Ti2W3CN4 (space group P3m1), neutral W-on-Ti antisite (site 1 of 2), 40-atom cell / GGA-PBEsol / density of states within about 0.4 eV of the Fermi energy 0.322 states/eV per atom